Simulation summary

Crystal & Functional & Minimum Re distance at the step's foot [Å] & Bader atomic charge at the step foot [e] & Absolute Hirshfeld spin magnetic moment at the base of the step [Bohr magnetons] \\
\hline
one Rh adatom at the A step of Re(0001), the step with a square microfacet & r2SCAN+rVV10 & 2.56 & -0.41 & 0.00 \\